First-principles data

ordered AlP0.5As0.5 (R-3m) by LDA (VWN)+SOC → calculated electronic band gap 0.00 eV
ordered Sn0.375Si0.625 (P-43m), constrained to the Si5Ge3 lattice by DFT-r2SCAN → calculated electronic band gap 0.52 eV
SnO (tin monoxide) (Cmce), initial space group Cmc21 by HSE06@PBE → calculated electronic band gap 2.15 eV; vs observed: SnO (P4/nmm): band gap 0.7 eV (indirect, approximate)
spinel zinc gallate by HSE06@PBE → calculated electronic band gap 4.30 eV
Li2NbBiSe6 (R-3), pressure: 1.5 GPa by DFT-r2SCAN → calculated electronic band gap 0.00 eV
Sc4O3S3 (P2/m), at 8 GPa by DFT-HSE06 → calculated electronic band gap 0.76 eV
ordered HfGe0.5Si1.5 (C2), constrained to the Ti2GeSi3 lattice by DFT-r2SCAN → calculated electronic band gap 0.00 eV
RbBF4 (rubidium tetrafluoroborate) (P4/mbm) by PBE0 → calculated electronic band gap 9.03 eV
ScZnTlC2 (P-4m2) by SCAN → calculated electronic band gap 0.00 eV
NaAg2Br2I (P3m1) by HSE06@PBE → calculated electronic band gap 2.50 eV
TaNbCN (P4/mmm), (100) biaxial strain, ε = +2.4% by BLYP → calculated electronic band gap 0.00 eV
CoPtPdNi (Cmmm) by WC → calculated electronic band gap 0.00 eV